crystal  symmetry  system  functional  result  lab value
Au₂Nb  P6/mmm  Pb substituting for Au (Pb_Au), substituted fraction x = 1/18  r2SCAN  cell parameter a 4.675 Å; unit cell dimension c 2.781 Å; avg. dopant–NN distance (11 neighbors) 2.958 Å; change in cell volume per atom 1.952 %  -
Sn₂In₃AuNi₆  Pmm2  Ga substituting for Sn (Ga_Sn) (site 1 of 2), substituted fraction x = 1/4  r2SCAN  cell parameter a 4.300 Å; unit cell dimension b 5.160 Å; unit cell dimension c 8.953 Å; avg. dopant–NN distance (6 neighbors) 2.568 Å; change in cell volume per atom -1.510 %  -
Ca3La4  I4/mmm  -  r2SCAN  cell parameter a 3.813 Å; unit cell dimension c 38.45 Å; density ρ 4.014 g/cm3; average nearest-neighbour interatomic distance 3.710 Å; minimum distance between any two atoms 3.632 Å  -
AgYSSe  R-3m  -  r2SCAN  cell parameter a 4.401 Å; unit cell dimension c 33.41 Å; density ρ 5.473 g/cm3; average nearest-neighbour interatomic distance 2.698 Å; minimum distance between any two atoms 2.668 Å  -
W₃Ta₂S₈Se₂  P1  -  r2SCAN+D3(BJ)  cell parameter a 3.257 Å; unit cell dimension b 6.493 Å; unit cell dimension c 14.22 Å  -
Al₂TaTi₃N₂  P3m1  S substituting for N (S_N) (next to 3 Ta and 3 Ti), substituted fraction x = 1/8  r2SCAN  cell parameter a 3.013 Å; unit cell dimension c 13.86 Å; avg. dopant–NN distance (6 neighbors) 2.292 Å; change in cell volume per atom 2.857 %  -
antifluorite Mg₂C  -  -  HSE06  cell parameter a 5.414 Å; density ρ 2.537 g/cm3; average nearest-neighbour interatomic distance 2.344 Å; Mg–neighbour distance averaged over the 4 closest atoms 2.344 Å  density = 2.503 g/cm³ (cubic)
AlCuPt₂  P4/mmm  Na substituting for Al (Na_Al), substituted fraction x = 1/8  r2SCAN  cell parameter a 3.982 Å; unit cell dimension c 3.497 Å; avg. dopant–NN distance (12 neighbors) 2.754 Å; change in cell volume per atom 0.784 %  -
Cu  Fm-3m  substitutional Mo impurity (Mo_Cu), substituted fraction x = 1/27  r2SCAN  cell parameter a 3.603 Å; avg. dopant–NN distance (12 neighbors) 2.582 Å; change in cell volume per atom 2.201 %  -
L12 Pd₃Ti  Pm-3m  Si substituting for Pd (Si_Pd), substituted fraction x = 1/24  r2SCAN  cell parameter a 3.892 Å; avg. dopant–NN distance (12 neighbors) 2.741 Å; change in cell volume per atom -0.045 %  -
Ga₃BAs₄  P1  -  r2SCAN  cell parameter a 3.842 Å; unit cell dimension b 6.666 Å; unit cell dimension c 6.706 Å  -
MgTl2SiSe4  I-42m  P substituting for Se, 1 in 16  r2SCAN  cell parameter a 8.063 Å; unit cell dimension c 6.546 Å; avg. dopant–NN distance (2 neighbors) 2.405 Å; change in cell volume per atom -1.522 %  -
SnHfSSe₃  P2/m  -  r2SCAN+D3(BJ)  cell parameter a 6.583 Å; unit cell dimension b 3.730 Å; unit cell dimension c 12.35 Å  -
spinel VMg₂O₄  -  Zr substituting for Mg (Zr_Mg), substituted fraction x = 1/8  PBEsol  cell parameter a 8.426 Å; avg. dopant–NN distance (6 neighbors) 2.088 Å; change in cell volume per atom 3.574 %  -
Ba6NiCu  P-31c  Co substituting for Ni, 1 in 4  r2SCAN  cell parameter a 7.833 Å; unit cell dimension c 15.06 Å; avg. dopant–NN distance (6 neighbors) 3.041 Å; change in cell volume per atom -0.505 %  -
Ti₈C₃P₂N₃  P-3m1  S substituting for P (S_P), 25% S-doped  r2SCAN  cell parameter a 3.097 Å; unit cell dimension c 21.22 Å; avg. dopant–NN distance (6 neighbors) 2.486 Å; change in cell volume per atom -0.082 %  -
Sn₉Y₂Mg  P4/mmm  -  r2SCAN  cell parameter a 4.628 Å; unit cell dimension c 14.43 Å  -
LaAuS2  R-3m  Cd substituting for Au, 1 in 7  r2SCAN  cell parameter a 4.395 Å; unit cell dimension c 22.07 Å; avg. dopant–NN distance (2 neighbors) 2.610 Å; change in cell volume per atom -1.053 %  -
SiTe  C2  -  HSE06+D3  cell parameter a 8.741 Å; unit cell dimension b 4.069 Å; unit cell dimension c 7.420 Å; density ρ 4.156 g/cm3; average nearest-neighbour interatomic distance 2.450 Å; angle between the a and c axes of the conventional cell 109.5 degrees  -
Sn₃Ca₄GeN₈  R-3m  -  r2SCAN  cell parameter a 6.531 Å; unit cell dimension c 16.43 Å  -
ThCo  -  (001) film, about 8 Å thick  PBEsol  cell parameter a 3.685 Å; unit cell dimension b 10.97 Å; average nearest-neighbour interatomic distance 2.556 Å; z_max − z_min of the atomic positions 5.800 Å  -
Zn₂HfMg  Fm-3m  -  r2SCAN  cell parameter a 6.495 Å  -
1T-TiTe₂  P-3m1  Pt substituting for Ti (Pt_Ti), substituted fraction x = 1/9  rev-vdW-DF2  cell parameter a 3.768 Å; unit cell dimension c 6.500 Å; avg. dopant–NN distance (6 neighbors) 2.744 Å; change in cell volume per atom 0.502 %  -
TiS  P63/mmc  Br substituting for S, 1 in 18  r2SCAN  cell parameter a 3.280 Å; unit cell dimension c 6.447 Å; avg. dopant–NN distance (6 neighbors) 2.650 Å; change in cell volume per atom 1.293 %  -